Computed values

At the DFT (r2SCAN) level, VRu$_8$ (I4/mmm, tetragonal) shows a density of states within about 0.4 eV of the Fermi level of 1.110 states/eV per atom.
At the vdW-DF3-opt2 level, a Pd-on-Au substitution (next to 6 Al and 3 Sc) in ScAuAl (P$\bar{6}$2c, hexagonal) (1 in 12) (remark: doubtful: it includes the strain energy of another functional's geometry) shows a substitution energy of -0.49 eV.
According to TM, a neutral Ir vacancy in MgScIrPt (P4mm) (32-atom cell, from the pure elements) (remark: doubtful: it includes the strain energy of another functional's geometry) has a defect formation energy of 1.75 eV.
At the SCAN+rVV10 level, the TiCoSi$_4$ (11$\bar{2}$0) surface (R$\bar{3}$m, rhombohedral) (3.6 Å film) shows a density of states within about 0.2 eV of the Fermi level of 0.473 states/eV per atom.